First-principles data

Calculations on monoclinic BiMnO3 [C2/c] with r²SCAN+rVV10 yield a volume of 12.0 Å³/atom.
With r²SCAN, we obtain for LuMgPb [I4/mmm] a bulk modulus of 60 GPa.
Calculations on Cs2AgNbS4 [Fddd] with r²SCAN+rVV10 yield an energy of formation of -1.22 eV/atom.
Calculations on ErMoGa5 [P4/mmm] with r²SCAN yield a volume of 18.3 Å³/atom.